r2SCAN shifted to the HSE06 gap predicts that Pr4NS3Cl3 (P63mc) (remark: 4f levels left out) has a direct absorption edge (α = 1 μm⁻¹) of 4.10 eV, a computed onset energy in excess of the band gap Eg of 0.10 eV, a direct absorption edge (α = 10 μm⁻¹) of 4.24 eV, an α_dir(589 nm) of 0.00 per μm and a limiting efficiency of a 0.5-micrometre-thick solar cell based on the direct absorption spectrum of 0.0 %. r2SCAN gives Mg5AgIn6 (Immm) an E_f of -0.11 eV/atom. r2SCAN predicts that AlZn4Cu4 (I4/mmm) has a CIE 1976 lightness of 87, a CIELAB a* of 1, a colour coordinate b* of 0.00 and a colour coordinate C* (CIELAB) of 1. r2SCAN predicts that Mn3RhP2 (Pmc21) (remark: metallic, and in good metals electrons carry most of the heat) has a B/G of 1.88, a longitudinal acoustic velocity of 5.19 km/s, a shear wave velocity of 2.89 km/s, an average sound velocity of 3.22 km/s, a T_Debye of 404 K and an amorphous limit of the lattice thermal conductivity of 1.1 W/mK. r2SCAN shifted to the HSE06 gap + spin-orbit coupling gives ordered FrI0.75Cl0.25 (Cmmm) a RI at 589 nm (along a) of 1.75, a n (E ∥ b, λ = 589 nm) of 1.74 and a c-axis refractive index at 589 nm of 1.74. r2SCAN+rVV10 predicts that C12H12Br2N2Zn (P-1) has a C24 of 3.1 GPa, a C25 of 1.9 GPa, a C26 of 0.2 GPa, a C34 of 3.0 GPa, a C35 of -0.4 GPa and a C36 of 0.7 GPa. r2SCAN gives TaGeSi (P3212) an ε2 at 0.5 eV excluding the intraband (Drude) term of 36, an ε2 at 0.75 eV excluding the intraband (Drude) term of 20, an ε2 at 1 eV excluding the intraband (Drude) term of 16, an ε2 at 1.25 eV excluding the intraband (Drude) term of 22, an ε2 at 1.5 eV excluding the intraband (Drude) term of 17 and an ε2 at 2 eV excluding the intraband (Drude) term of 20. r2SCAN predicts that BiInPd6 (P4/mmm) has a CIE 1976 lightness of 85, a CIELAB a* of 0.00, a colour coordinate b* of 2 and a colour coordinate C* (CIELAB) of 2. r2SCAN+U gives Al3FeNa4O8 (P1) a magnetization of 0.29 T. r2SCAN+U shifted to the HSE06 gap predicts that Mg2NiSe2O6Cl2 (C2/m) has a direct absorption edge (α = 1 μm⁻¹) of 4.52 eV, a computed onset energy in excess of the band gap Eg of 0.14 eV, a direct absorption edge (α = 10 μm⁻¹) of 5.08 eV, an α_dir(589 nm) of 0.00 per μm and a limiting efficiency of a 0.5-micrometre-thick solar cell based on the direct absorption spectrum of 0.0 %. r2SCAN predicts that Y2Pd2In (P4/mbm) has a plasma frequency of 3.58 eV, a square root of the mean-square Fermi velocity of 4.52 ×10⁵ m/s, a bulk resistivity × electron mean free path of 19.5 ×10⁻¹⁶ Ω m², a minimum plasma frequency of 3.15 eV, a maximum Drude plasma frequency of 4.30 eV and a ρλ along the most favorable axis of 14.8 ×10⁻¹⁶ Ω m². r2SCAN predicts that NiZn4 (I4/m) has a density of states at the Fermi energy of 0.23 per eV per atom. r2SCAN predicts that CuTa4P (P4/mcc) has an ε2 at 3 eV excluding the intraband (Drude) term of 18 and an ε2 at 5 eV excluding the intraband (Drude) term of 11. r2SCAN+U shifted to the HSE06 gap predicts that CuCoTeO6 (Pc) has a n∞ of 2.62, a high-frequency relative permittivity of 6.84, a 589 nm refractive index of 3.11, a static electronic birefringence of 0.096, a refractive-index anisotropy at 589 nm of 0.073 and a direct absorption edge (α = 1 μm⁻¹) of 2.26 eV. r2SCAN+U+rVV10 gives Ga2MnI4Br4 (C2/m) a largest spin magnetic moment in an atom-centered sphere of 4.55 μ_B. r2SCAN+rVV10 shifted to the HSE06 gap gives Rb3LiPu2Se6 (C2/m) a n∞ of 2.59, a high-frequency relative permittivity of 6.68, a 589 nm refractive index of 2.56, a static electronic birefringence of 0.566, a refractive-index anisotropy at 589 nm of 0.374 and a direct absorption edge (α = 1 μm⁻¹) of 1.40 eV. r2SCAN gives PtPdSi (P-62m) an absorption cross section per unit volume of a small sphere in water from 400 to 700 nm of 15 μm²/μm³ and an absorption cross section per unit volume of a small sphere in water from 700 to 1350 nm of 3.3 μm²/μm³. r2SCAN gives SnTi3Y4O14 (R-3m) a C11 of 352 GPa, a C12 of 128 GPa, a C13 of 133 GPa, a C33 of 297 GPa, a C44 of 114 GPa and a C14 of -2.9 GPa. HSE06 predicts that Ce3Li4Se8 (R-3m) has a computed band-gap energy of 1.69 eV. r2SCAN gives CoMnVTi (P4mm) an avg. Im ε_inter for λ from 800 to 2500 nm of 24. r2SCAN predicts that Ca2Zn3Ga2 (C2/m) has a magnitude of e²qQ/h at the Ga site of 25.6 MHz and a highest-frequency Ga NQR line of 14.7 MHz. r2SCAN predicts that GaPt6Y (P4/mmm) has a reflectance at 450 nm of 59 %, a reflectance at 550 nm of 56 %, a reflectance at 633 nm of 56 % and a reflectance at 650 nm of 56 %. r2SCAN+rVV10 gives AuI2 (C2/m) a D(EF) with spin-orbit interaction of 0.60 per eV per atom. r2SCAN gives Cu15Mn2Sr2 (R-3m) an E_f of -0.02 eV/atom.